Formula  System  Theory  Remark  Ru 3d5/2 core-level binding energy relative to E_F (calibrated against one experimental peak) [eV]  XPS chemical shift of Ru 3d5/2 from the substrate component [eV]
Ru(0001), with a full layer of H in fcc hollows  surface Ru atom (bonded to H and 12 Ru; 2.1 Å below the adsorbate-free surface's top heavy atom; one of 3 alike) beside intact adsorbed SiH2(NHtBu)2, coverage 0.63 per nm²  PBEsol ΔSCF on r2SCAN+rVV10 geometries  its lab check passed, but had no case like this; at best metastable, as a reacted form is lower  280.02  0.03